compound, symmetry, system, functional, remark, result
α-Al2O3, No. 167, "Li interstitial, defect charge of +1", r²SCAN + T-matrix, not checked against measurements; the defect's scattering is probably a little low; a charged defect's resonance can depend on the cell's size, "lowest frequency of resonant phonon scattering, identified from phase shifts, sharp or broad 11 THz"
parallel GaSe bilayer along the AbbA BccB → AbbA CaaC sliding path, -, "compressive normal stress of 1 GPa across the layers, letters run bottom to top, capital letters denote anions", rev-vdW-DF2, not checked against measurements; sensitive to the choice of valence shells, sliding barrier ΔE 23.47 meV per unit cell; sliding energy barrier per unit area 1.894 meV/Å²; maximum interfacial shear stress between the sliding layers 435 MPa
amorphous In-Ga-O with In:Ga = 3:1, -, "Ga atom (bonded to 4 O; 3.50 Å from the defect) at interstitial H (charge -1; as a hydroxyl; nearest metals Ga at 2.3 Å, In at 2.6 Å, In at 2.8 Å, Ga at 3.0 Å and In at 3.3 Å)", DFT (r2SCAN), "such values missed their lab check; a learned potential made the glass; the structure isn't a minimum in HSE06; it may ionize in a larger cell; metals trap two of the electrons, and in HSE06 such forms are almost never as stable as charge +1; includes a lasting rearrangement of the glass", ⁷¹Ga NMR quadrupolar coupling parameter C_Q -11.3 MHz; EFG tensor asymmetry 0.39
"acidic Zr–O hydrolysis (cluster: Zr(OH)3-OZr(OH)3, model for: ZrO2, etchant: aq. H3O⁺)", -, "6 additional explicit water molecules, 1 M etchant, hydrolysis", LC-ωPBE-D3(BJ)/SMD//B3LYP-D4, "this method missed its lab check; the metal has fewer neighbors than in many solids, so may react far more easily than its film; the metal may hold too few waters; ωB97M-V's barriers on metals are below measured ones; forms with a further bridge, which can be much lower, were left out", "overall free-energy barrier ΔG‡ (25 °C, largest climb from the reactants or any earlier minimum) 65.6 kJ/mol; per-bond log10 TST rate (rate in s⁻¹) for 1 M etchant at T = 25 °C 1.3"
amorphous InGaZnO4 (cooled at 3 K/ps), -, "O atom (bonded to 1 In, 2 Ga and 1 Zn; 3.07 Å from the defect) at interstitial H (charge +1; as a hydroxyl; nearest metals Ga at 2.5 Å, In at 2.7 Å, Ga at 2.9 Å, In at 3.1 Å and Zn at 3.1 Å)", LAK on r²SCAN geometries, such values missed their lab check; a learned potential made the glass, oxygen-17 quadrupolar coupling C_Q -2.67 MHz
ZrSi2, No. 63, "W diffusion via vacancies, replacing Zr, paired with a vacancy on the Zr sublattice, axis lengths c < a < b", DFT (r2SCAN), this method missed its lab check; an upper bound, diffusion activation energy at constant vacancy concentration 4.28 eV
baddeleyite-type HfO2, -, "S-for-O substitution complexed with a H interstitial, lowest formation energy configuration for each q", hybrid DFT (HSE06), not checked against measurements, "lowest principal value of the defect elastic dipole, q = +1, Fermi energy at the valence-band maximum (expansion positive) -0.1 eV; P2 (principal elastic dipole components ordered P1 ≤ P2 ≤ P3, positive = expansive), q = +1, EF = E_VBM 10.0 eV; elastic dipole tensor, max. principal value (q = +1, EF at VBM, > 0 for expansion) 22.8 eV"
wurtzite GaN, P63mc, "B on Ga's site next to interstitial F, charge 0, spin 1/2, about Cs symmetry, nucleus: N with 3 Ga at 1.90 to 1.92 Å and 1 F at 2.00 Å, with the most spin", r²SCAN on HSE06 geometries, -, ¹⁴N quadrupole coupling constant e²qQ/h 3.84 MHz; Voronoi spin population of the atom 0.819 electrons
reaction Ti(CH3)Cl3* → Ti(CH3)Cl2* + Cl* on Al-terminated γ-TiAl(110) precovered with 6.6 C2H5 per nm², -, surface cell area 1.37 nm², harmonic transition-state theory on optB88-vdW//rev-vdW-DF2, "the same calculation in rev-vdW-DF2 missed its lab check on clean surfaces' barriers; the surface itself rearranges; an adsorbed state may be short-lived; the barrier may be far too high, as the path may not begin at the reactant's lowest pose; the layer rearranges into a higher form than its reference, and a lower one may exist; may include a further rebuilding of the surface; the barrier may be far too high, as the top wasn't joined to the reactant; no saddle, as the path falls straight to the products; may be too fast, as any rise to the separated fragments isn't counted", decadic logarithm of the forward rate coefficient in s⁻¹ at 200 °C -10.7; decadic logarithm of the forward rate coefficient in s⁻¹ at 300 °C -7.3; decadic logarithm of the forward rate coefficient in s⁻¹ at 400 °C -4.8
tetragonal TiSrO3, -, "Na-for-Sr substitution complexed with a Sc-for-Ti substitution, charge -1, spin 1/2, about C1 symmetry, nucleus: Sc with 6 O at 2.03 to 2.09 Å, part of the defect, 4.32 Å from the atom with the most spin", DD-PBE0 on HSE06 geometries, this charge is never the stable one; some of the distortion may be the host's own, Voronoi spin population of the atom 0.000 electrons
"Si–N bond-breaking reaction in the etching of SiCN by aqueous HF2⁻ with NH4⁺, modeled by the Si(CH3)2(NH2)-NHSiH3 cluster", -, "reactants plus 3 explicit H2O, preformed etchant complex conc. 1 M, associative mechanism", ωB97M-V/SMD//B3LYP-D4, "this method missed its lab check; probably overstates the barrier, as another protonated group would leave first; ωB97M-V's Si-N barriers are far below those from measured etch rates", "overall free-energy barrier ΔG‡ (25 °C, largest climb from the reactants or any earlier minimum) 33.2 kJ/mol; base-10 logarithm of the per-bond Eyring rate in s⁻¹ at 25 °C and a pre-associated etchant concentration of 1 mol L⁻¹ 7.0"
HfSiO4, No. 141, "Sb-for-Hf substitution, charge -2, spin 1/2, about D2d symmetry, nucleus: O with 1 Si at 1.61 Å and 1 Hf at 2.03 Å, 2.64 Å from the atom with the most spin, mean of 4 alike", PBEsol on HSE06 geometries, this charge is never the stable one, ¹⁷O A_iso -89.6 MHz; ¹⁷O anisotropic HFCC A_aniso (A∥ = A_iso + 2A_aniso) -7.41 MHz; ¹⁷O quadrupolar coupling constant CQ -3.49 MHz; Voronoi spin population of the atom 0.074 electrons
TiSi, Pnma, "Pt migration by the interstitial mechanism, axes b < c < a", DFT (r2SCAN), -, QTAIM charge of Pt in the ground-state configuration -2.34 e; magnetic moment of Pt in the lowest-energy state 0 μB; relaxation volume in the lowest-energy state 23.8 Å³; shortest Pt–Si interatomic distance in the most stable configuration 2.25 Å; shortest Pt–Ti interatomic distance in the most stable configuration 2.65 Å
transition state of the gas-phase ligand exchange TaH3Cp2 + AlCl3 → TaH3CpCl + AlCpCl2, -, "singlet channel, step 2 out of 2", ωB97X-D3(BJ), -, interatomic distance R(Ta-C) for the bond cleaved during the reaction 2.56 Å; tantalum-carbon bond order from Mayer analysis for the bond that the reaction breaks 0.52; interatomic distance R(Al-Cl) for the bond cleaved during the reaction 2.24 Å; aluminum-chlorine bond order from Mayer analysis for the bond that the reaction breaks 0.74; distance between the Ta and Cl atoms that become bonded in the reaction 2.57 Å; MBO of the Ta–Cl bond that forms in the reaction 0.47
OH-terminated α-cristobalite SiO2(101) bearing 4.9 single Si–OH groups per square nanometer, -, "C atom (in C4H12NO3Si; bonded to 3 H and C; C-C 1.51 Å) of the adsorbed product of the step O-SiH2(NEt2)* + O3 → O-SiH2(NEtCHMe-OOOH)* (earlier: SiH2(NEt2)2 binds at O-H and loses NEt2 as HNEt2), at a coverage of 0.61/nm²", r²SCAN ΔSCF on r²SCAN+rVV10 geometries, not checked against measurements; the product may have lower forms, C 1s chemical shift with respect to C bonded to 3 H and C in BDEAS vapor 0.62 eV; initial-state part of the C 1s shift (relative to C bonded to 3 H and C in gaseous SiH2(NEt2)2) 0.98 eV; final-state (screening) part of the C 1s shift (relative to C bonded to 3 H and C in gaseous SiH2(NEt2)2) -0.36 eV
rhombohedral MoS2, -, "I-for-S substitution, Wyckoff 3a site, 3-fold coordinated by Mo, mean neighbour distance 2.40 Å", DD-RSH-CAM, this method missed its lab check on levels, emission linewidth at 300 K for hole capture by the 0 charge state 0.18 eV
beta-Ga2O3, C2/m, "Fe on Ga's site next to Ge on Ga's site, charge +1, spin 5/2, on the Ga site with 4 O at a mean 1.84 Å and the Ga site with 6 O at a mean 2.00 Å, about C1 symmetry, nucleus: O with 3 Ga at 1.85 to 2.09 Å and 1 Fe at 2.10 Å, 2.1 Å from the atom with the most spin", hybrid DFT (HSE06), -, ¹⁷O A_iso -9.69 MHz; ¹⁷O anisotropic HFCC A_aniso (A∥ = A_iso + 2A_aniso) -2.63 MHz; ¹⁷O quadrupolar coupling constant CQ -2.77 MHz; asymmetry parameter of the electric-field-gradient (EFG) tensor 0.32; Voronoi spin population of the atom 0.074 electrons; PAW-sphere s spin population of the atom 0.006 electrons
single Co adatom on Cu(100) with 0.25 ML Zn substituted into the top layer, -, -, transition-state theory on r²SCAN+rVV10, "not checked against measurements; the added element's arrangement is assumed; the prefactor is assumed, and may be tenfold off", "site-exchange rate per path with a top-layer atom, 25 °C 0.18 s⁻¹; site-exchange rate per path with a top-layer atom, 100 °C 84 s⁻¹; site-exchange rate per path with a top-layer atom, 250 °C 95000 s⁻¹; site-exchange rate per path with a top-layer atom, 400 °C 4.7e+06 s⁻¹"
Si-H bond scission in Si(SiH3)F2-H by F⁻ and NH4⁺ in aqueous solution (model of silicon), -, "reactants plus 3 explicit H2O, preformed etchant complex conc. 1 M, associative mechanism", ωB97M-V/C-PCM//B3LYP-D4, this method missed its lab check, "effective activation Gibbs energy at 25 °C (maximum rise above the lowest preceding minimum, reactants and off-path minima included) 93.4 kJ/mol; base-10 logarithm of the per-bond Eyring rate in s⁻¹ at 25 °C and a pre-associated etchant concentration of 1 mol L⁻¹ -3.6"
a regular Si-O bond near the interface of nitrided SiO2 on Si(001), -, "0.9 Å into the amorphous SiO2 from interface 1, total charge 0, reaction: among the atoms of Si-O + H2O, a step that breaks O-H and forms Si-O and O-H", r²SCAN + harmonic transition-state theory, "one path at one site in one model; a more direct path may be much lower; a higher saddle may be missing; only H's modes are counted, with one too many at the saddle; no tunnelling; not checked against measurements", H/D KIE for the reverse step at 125 °C 1.0; H/D KIE for the reverse step at 400 °C 1.0
oxidative attack of H2O2 on the In–P bond of the In(OH)2(H2O)–PH2 cluster model of InP in water, -, "1 extra explicit H2O, 1 M etchant, multistep oxidation", LC-ωPBE-D3(BJ)/SMD//B3LYP-D4, "this method missed its lab check; the metal has fewer neighbors than in many solids, so may react far more easily than its film; the metal may hold too few waters; ωB97M-V's barriers on metals are below measured ones", "overall free-energy barrier ΔG‡ (25 °C, largest climb from the reactants or any earlier minimum) 141.9 kJ/mol; per-bond log10 TST rate (rate in s⁻¹) for 1 M etchant at T = 25 °C -12.1"
isolated Pt adatom on a 1T-PtS2 monolayer, -, -, HSE06//r²SCAN+rVV10, the same calculation in r2SCAN+rVV10 missed its lab check on barriers, "Ed (hopping, easiest direction) 0.220 eV"
clean (100) facet of the cubic polymorph of TaN (distorted structure), -, "N atom (bonded to C and W) of intact adsorbed W(NtBu)2(NMe2)2, at a coverage of 0.65/nm²", r²SCAN on r²SCAN+rVV10 geometries, "the thin slab distorts; the surface is metastable, as it has a lower form; at best metastable, as a reacted form is lower; a bond of the surface opens", "Bader atomic charge q(N) in the electronic ground state -1.22 e; final-state Bader charge of N, including the core-hole charge -1.17 e; Bader electrons gained by the adsorbate upon core-hole creation (overestimates the charge transfer) 0.86"
reaction AlH3(N(CH3)3)* → AlH3* + N(CH3)3* on Al/Co-terminated CoAl(110) precovered with 3.3 PF3 per nm², -, surface cell area 0.91 nm², RPBE//rev-vdW-DF2, "no saddle, and the path may rise further", energy of the highest point on the proposed path relative to the adsorbed reactant 0.36 eV; E_max of the proposed path vs. gas-phase reactant -1.63 eV
Al(N(CH3)2)F adsorbed on Al/Ru-terminated RuAl(110), -, -, RPBE//rev-vdW-DF2, the same calculation in rev-vdW-DF2 missed its lab check, "formation energy E_f with respect to solid aluminum and gaseous CH4, NH3, HF and H2 -0.37 eV"
gas-phase ligand-exchange reaction IrH2F4 + AlH3 → IrH3F3 + AlH2F, -, -, PBE0-D3(BJ)//ωB97X-D3(BJ), "not checked against measurements; a species has a lower, rearranged form; strong spin-orbit coupling is left out; a species is a high-lying quartet, not what would really form", enthalpy change of the reaction at 298 K -122.2 kJ/mol
zinc-blende BN, -, "C-for-B substitution complexed with a C-for-B substitution, charge -1, spin 1/2, about C1 symmetry, nucleus: B with 4 N at 1.53 to 1.56 Å, 2.5 Å from the atom with the most spin", r²SCAN on HSE06 geometries, "this charge is never the stable one; the sign means little, as η is near 1", CQ(¹¹B) 0.37 MHz
P42/nmc-phase ZrO2 whose cation sites are 3.12% V and whose anion sites are 1.56% N, -, "zero external stress, random alloy modelled by one Zr31VO63N SQS", r²SCAN+rVV10, -, N effective coordination number 1.0; mean bond distance of N to its bonded neighbours 1.698 Å
isolated slab with 8 metal-atom layers built from bulk P42/nmc Hf0.5Zr0.5O2 in the (100) orientation, -, "orientation referred to a 3.6 Å × 3.6 Å × 5.2 Å cell, cation planes alternately Hf and Zr, 1 surface O replaced 1:1 with NH per 37 Å² on each face", one-shot HSE06 on r²SCAN+rVV10 orbitals and geometries, this method missed its lab check; it may have no barrier to the lower form; sensitive to the arrangement of H; only metastable; the k-mesh can miss a band edge, bulk-referenced ionization potential (average of the two surfaces) 7.29 eV
a-In–Ga–Zn–O with cation ratio In:Ga:Zn = 10:1:1, -, "In atom (bonded to 5 O; 3.49 Å from the defect) at interstitial H (charge -1; as H on metal; nearest metals In at 1.7 Å, Zn at 2.2 Å, Ga at 3.0 Å, In at 3.1 Å and In at 3.5 Å)", DFT (r2SCAN), "such values missed their lab check, which had only other elements; a learned potential made the glass; usually not the lowest form at this charge; includes a lasting rearrangement of the glass", C_Q (e²qQ/h) of ¹¹⁵In -296 MHz; EFG tensor asymmetry 0.81
reaction MoH2Cp2* → MoHCp2* + H* on Mo(111), -, -, rev-vdW-DF2, "this method missed its lab check; an adsorbate's ring lies on the surface, and has nearly left its metal; it probably has a faster way to split; the top lies below the separated reactants or products", activation energy from the adsorbed reactant 0.01 eV
the reaction MoOCl4* + H* → MoOCl3* + HCl* on Si-terminated Mo3Si(110) precovered with 14.8 H per nm², -, 1.35 nm² cell, r²SCAN+rVV10//rev-vdW-DF2, "the same calculation in rev-vdW-DF2 missed its lab check on clean surfaces' barriers; the barrier may be too high, as the path starts above the reactants' lowest state; the layer rearranges into a higher form than its reference, and a lower one may exist; the clean surface's value is doubtful; the barrier may be too low, as DFT didn't follow the whole path", ΔETS relative to the clean surface (gas-phase reference for both) 0.94 eV